First-principles data

Calculations on one HF molecule in amorphous SiC:H with a hydrogen content of 42 at.% (simulation cell Si40C44H60) (lowest-energy interstitial site of one cell, centre 2.5 Å from the nearest pristine host atom, shortest contact with the host H···C 1.87 Å) with rev-vdW-DF2 on r²SCAN+rVV10 geometries (remark: not checked against measurements; the glass is a bond-switching model) yield a solution energy (from the free gas, negative if bound) of -0.40 eV. With r²SCAN+rVV10, we obtain for one Ne atom in amorphous SiO2 of ordinary density, built by bond switching (at one cell's lowest site, centred 3.1 Å from the nearest atom of the undisturbed glass, closest contact Ne to O 3.10 Å) (remark: not checked against measurements; the glass is a bond-switching model) a solution energy (from the free gas, negative if bound) of -0.17 eV and a zero-point correction to the solution energy of 0.01 eV. Calculations on the bound Cl–vacancy pair, with the vacancy on the Ru site, in ruthenium monosilicide (RuSi) (space group Pm-3m, no. 221) (Cl coordinated by 6 Si and 2 Ru, vacancy formation energy included, Cl from HCl releasing H2, removed Ru referenced to elemental Ru) with PBEsol on rescaled r²SCAN geometries (remark: not checked against measurements) yield a solution energy (without zero-point energy) of 6.60 eV and a solution energy (with zero-point energy from r2SCAN) of 6.60 eV. Calculations on an extra Cu atom in porous organosilicate glass (SiCOH) with two methyl groups to three Si (charge +2, Fermi level at mid-gap, mean over cells' lowest sites) with DD-PBE0 on r²SCAN geometries (remark: not checked against measurements; the glass is a bond-switching model) yield a solution energy (against a free Cu atom) of 0.24 eV. Calculations on the bound N–vacancy pair, with the vacancy on the Si site, in rhodium monosilicide (RhSi) (space group Pnma, no. 62) (N coordinated by 2 Si and 3 Rh, vacancy formation energy included, N referenced to N2 gas and removed Si to elemental Si) with r²SCAN (remark: not checked against measurements) yield a solution energy (without zero-point energy) of 4.01 eV and a solution energy (with zero-point energy) of 4.00 eV. Calculations on one H2O molecule in hydrogenated silicon-rich silicon nitride (SRN, a-SiN:H, H atomic fraction 13%) represented by Si52N56H16 (lowest-energy interstitial site of one cell, centre 2.16 Å from the nearest pristine host atom, shortest contact with the host H···N 1.86 Å) with rev-vdW-DF2 on r²SCAN+rVV10 geometries (remark: not checked against measurements; the glass is a bond-switching model; for the intact gas, which may also react with the glass) yield a solution energy (from the free gas, negative if bound) of -0.64 eV. With PBE0-D3(BJ) on r²SCAN+rVV10 geometries, we obtain for one H2O molecule in fluorinated silica glass (SiOF) at 7 at.% F (simulated as Si36F8O68) (lowest-energy interstitial site of one cell, centre 3.23 Å from the nearest pristine host atom, shortest contact with the host H···F 2.33 Å) (remark: not checked against measurements; the glass is a bond-switching model) a solution energy (from the free gas, negative if bound) of -0.50 eV. With optB86b-vdW on r²SCAN geometries, we obtain for interstitial Si in Ti2N (space group P42/mnm) (remark: not checked against measurements; a lower, disordered structure isn't counted; it pushes an atom of N off its site) a solution energy (against bulk Si) of 2.92 eV.